First-principles data

compound, space group, system, functional, remark, result
ferroelectric LN, R3c, Si_Li defect, DFT-r2SCAN, -, silicon Bader net charge at a total defect charge of +3 3.32 e
α-cristobalite SiO₂(101) with 4.9 Q³ silanols/nm², -, "Ta atom (in Cl3HOTa; bonded to O and 3 Cl, and to 2 O of the surface) of the adsorbed product of the step O-TaCl4* + H2O → O-TaCl3(OH)* + HCl (earlier: TaCl5 binds at O-H and loses Cl as HCl), surface concentration Γ = 0.61 nm⁻²", r²SCAN ΔSCF on r²SCAN+rVV10 geometries, not checked against measurements; the product may have lower forms; less sure for a transition metal in a compound, "ΔBE(Ta 4f7/2) vs. gas-phase TaCl₅ (reference Ta bonded to 5 Cl) -0.61 eV; Ta 4f7/2 BE shift, initial-state part (reference: Ta bonded to 5 Cl in gas-phase TaCl₅) -0.09 eV; Ta 4f7/2 core-level shift minus its initial-state part, relative to Ta bonded to 5 Cl in gas-phase TaCl₅ -0.52 eV"
amorphous In-Ga-O with In:Ga = 1:5, -, "O atom (bonded to 1 In and 2 Ga; 2.95 Å from the defect) (the lower in coupling of 2 such) at an O vacancy holding two H (charge 0; as two H on metals; the missing O was bonded to 3 Ga; nearest metals Ga at 2.0 Å, Ga at 2.0 Å, Ga at 2.5 Å, Ga at 3.2 Å and Ga at 3.6 Å)", HSE06 on r²SCAN geometries, "such values missed their lab check; a learned potential made the glass; the sign means little, as η is near 1", ¹⁷O QCC (C_Q) 4.42 MHz
rock salt zirconium mononitride, -, "Bᵢ defect, ground-state configuration along the migration path", DFT-r2SCAN, a rival form or path lies close; not checked against measurements, relaxation volume 13.6 Å³
Ru(CH3NC(CH3)NCH2)(Me-amd)(CO)2 adsorbed on Al-terminated RuAl(100), -, "Me-amd: N,N'-dimethylacetamidinate", rev-vdW-DF2, "some starts fell apart, so it may be short-lived", longest Ru–C bond in the adsorbed species 2.37 angstrom; longest C–O bond in the adsorbed species 1.20 angstrom
InGaZnO₄ with an amorphous structure, -, "O atom (neighbours Zn at 1.95 Å (which has 4 O), Zn at 1.99 Å (5 O), Zn at 2.07 Å (4 O), In at 2.08 Å (5 O)), no defects, quench #5, broadening = 1 eV, energy calibrated to expt. ZnO peak", r²SCAN with half a core hole, not checked against measurements; a learned potential made the glass, "oxygen K-edge photoabsorption cross section at peak 1 of 3 1.05 Mb; O K-edge XANES peak height (absolute cross section, 2nd of 3 peaks) 1.02 Mb; absolute height of the 3rd of 3 oxygen K-edge absorption peaks 0.69 Mb"
a-HfO₂ (6.7 OH/nm²), -, "reaction O-H* + Hf(MeCp)2Me(OMe) → O-Hf(MeCp)2(OMe)* + CH4 (Hf(MeCp)2Me(OMe) = methoxo(methyl)bis(methylcyclopentadienyl)hafnium) at a full inhibitor layer of aniline (bound by aniline + OH* → C6H6N* + H2O; 4.2 per nm²), less one molecule per cell,, supercell area 1.19 nm², p_gas = 10 Pa", transition-state theory on rev-vdW-DF2//r²SCAN+rVV10, "not checked against measurements; a surface atom is drawn up, over an unknown barrier; an unconfirmed saddle; one patch of a glass that a learned potential made; with estimated vibrations", "lg(r_net / s⁻¹) per site, competing pathways excluded, T = 150 °C -24.2; lg(r_net / s⁻¹) per site, competing pathways excluded, T = 250 °C -20.5; lg(r_net / s⁻¹) per site, competing pathways excluded, T = 350 °C -18.0"
pseudomorphic Au on Rh(111), -, -, DFT-PBEsol, the same calculation in r2SCAN+rVV10 missed its lab check on wetting, "ΔE per atom for adding monolayer 1 from unstrained bulk metal (< 0 for wetting) -0.31 eV; ΔE per atom for adding monolayer 2 from unstrained bulk metal 0.09 eV; ΔE per atom for adding monolayer 3 from unstrained bulk metal 0.16 eV; Δγ = (E_ML/sub − E_sub − N E_bulk)/A -0.80 J/m^2; E_b per atom at 1 ML vs. free atoms (positive = bound) 4.04 eV; energy of the substrate-capped first monolayer relative to the uncapped overlayer, per film atom 0.90 eV"
formation of [InCl₆]³⁻ and H₂O from [InCl₅(H₂O)]²⁻ and Cl⁻ in aqueous solution, -, -, PBE0-D3(BJ)/SMD//B3LYP-D4 with no outer waters, the same calculation in ωB97M-V/SMD missed its lab check; the method's mean absolute error on like measurements is 8.8 log units, binding constant expressed as log10 K at 25 °C -1.2
SiOC(CH₃)(CHC(CH₃)(O))* → acac* + Si* on the Ru(0001) surface, -, acac: acetylacetonate, rev-vdW-DF2, -, stretched O-Si bond length in the TS geometry (bond breaking) 2.77 angstrom; modulus of the imaginary harmonic frequency of the transition structure on a rigid slab 78 cm-1; net atomic Bader charges summed over the adsorbate in the transition state -0.47 e; change in forward activation energy on including zero-point energy -0.03 eV
an adlayer of PF3 on Ir(111), -, 1.03 nm² cell, rev-vdW-DF2, -, "work function for an areal density of 1.0 adsorbates per nm² 5.66 eV; adsorbate Bader charge, averaged over the adlayer, at 1.0 adsorbates/nm² 0.16 e; work function for an areal density of 1.9 adsorbates per nm² 5.60 eV; adsorbate Bader charge, averaged over the adlayer, at 1.9 adsorbates/nm² 0.15 e; work function for an areal density of 2.9 adsorbates per nm² 5.55 eV; adsorbate Bader charge, averaged over the adlayer, at 2.9 adsorbates/nm² 0.15 e"
adsorbed Al(CH₂CHCH₂)(CH₃)₂ on Al/Ni-terminated NiAl(110), -, -, optB88-vdW//rev-vdW-DF2, the same calculation in rev-vdW-DF2 missed its lab check, "energy of adsorption (negative = exothermic) -1.30 eV; formation energy relative to Al(s), CH₄(g) and H₂(g) 3.10 eV"
amorphous Ga-Zn oxide (Ga:Zn = 1:1), -, "O atom (bonded to 3 Ga at 1.89 to 2.03 Å), defect-free, quenched sample 1", DFT-r2SCAN, such values missed their lab check; a learned potential made the glass, ¹⁷O QCC (C_Q) 6.10 MHz; electric-field-gradient (EFG) asymmetry η 0.82
net deposition reaction MoOCl₄ (g) + 1⁄2 CH₃CH(CH₃)OH (g) -> Mo (s) + 3⁄2 CO (g) + 4 HCl (g), -, -, ωB97M(2) with measured sublimation enthalpies, the same calculation in ωB97M-V missed its lab check, heat of reaction at 298 K (ΔH) 1.85 eV
H2O adsorbed on Si-terminated tetragonal MoSi2(112) precovered with 12.1 O per nm², -, 1.24 nm² cell, rev-vdW-DF2, the surface itself rearranges; the layer has a lower arrangement that the search missed; may include a further rebuilding of the surface, net charge of the adsorbed species by Bader analysis -0.01 e; ΔΦ (after minus before adsorption) -0.50 eV; harmonic ν_max of the adsorbate 3584 cm-1
gas-phase reaction AlCl2F → AlCl2 + F, -, -, PBE0-D3(BJ), not checked against measurements, reaction enthalpy at 298 K 612.9 kJ/mol; reaction entropy at 298 K and 1 bar 138 J/(mol K)
the antiphase boundary on (0 0 1) with displacement vector 1/2[1 -1 0] in L12 Al3Lu, -, -, LAK + Landauer transport, the same calculation in r2SCAN missed its lab check on pure metals' clean boundaries, ASR (area-specific resistance) 1.83 fΩ m²; mean electron reflection probability 51.2 %; Landauer conductance per unit area 0.2796 ×10¹⁵ S/m²
vapor-phase conversion of Rh(CH₂CHCH₂)₃ and BH₃ into RhH(CH₂CHCH₂)₂ and BH₂CH₂CHCH₂ by exchange of ligands, -, -, PW6B95-D3(BJ)//ωB97X-D3(BJ), not checked against measurements, enthalpy of reaction at 298 K 0.4 kJ/mol
amorphous In-Ga-Zn-O (In:Ga:Zn = 1:3:2), -, "random atom, undefected", HSE06 ΔSCF on r²SCAN geometries, not checked against measurements; a learned potential made the glass, "avg. ΔBE(Zn 2p) (6 sites bonded to 5 O, vs. mean Zn BE of the defect-free film) 0.00 eV"
the gas-phase dissociative ionization e⁻ + ZrH3 → ZrH2 + H⁺ + 2 e⁻, -, -, PBE0-D3(BJ)//ωB97X-D3(BJ), not checked against measurements, 0 K thermochemical threshold energy 16.58 eV
PdBi₂, I4/mmm, relaxed using the r2SCAN functional, DFT-HSE06, "without dispersion, so weakly bound layers or chains may lie too far apart; the lattice has imaginary phonons at 295 K in one or more functionals", ⟨v_F⟩ 11.4 ×10⁵ m/s
gaseous AlMe2(acac), -, name: (acetylacetonato)dimethylaluminium, ωB97M-V//ωB97X-D3(BJ), -, change in cation energy upon geometry optimization from the neutral structure -0.60 eV; anion relaxation energy (E_relaxed − E_neutral geometry) -0.30 eV
"Cl-adsorbed Al(111) (θ = 3.6 Cl/nm², initially adsorbate-free surface)", -, "reaction HCl(g) → Cl(surface) + 1/2 H2(g), 0.83 nm² slab cell", r²SCAN+rVV10, "this method missed its lab check; a rebuilt layer, which a real surface needn't reach", mean energy of reaction for building up this coverage from zero -1.23 eV
Nb, Im-3m, Co migration by the interstitial mechanism, PBEsol on r²SCAN geometries, not checked against measurements, "formation energy of the highest transition state for Co migration, referenced to bulk Co 2.14 eV"